DFT results

Experiment gives SnCaO3 (Pnma) an optical gap of 4.44 eV (perovskite). Within HSE06 hybrid DFT, perovskite SnCaO3 is found to have a calculated lowest direct bandgap of 4.29 eV and a calculated band gap with SOC of 4.19 eV.

ZnMgBaP2 in P3m1, trigonal was studied in r²SCANh, where its calculated lowest direct bandgap equals 2.00 eV, its mass per unit volume equals 4.07 g/cm³ and its energy relative to the most stable decomposition products equals 23 meV atom⁻¹.